{"formula": "Pt(111) without adsorbates", "case": "one impact of a neutral 6.8 eV Xe atom, incident at 45° from the normal, on a line that passes 0.70 Å from Pt at the top and 1.57 Å from Pt at the top, slab at 0 K", "xc": "r2SCAN molecular dynamics", "remark": "not checked against measurements; one trajectory, not a mean", "number of slab bonds that remain broken": 0.00}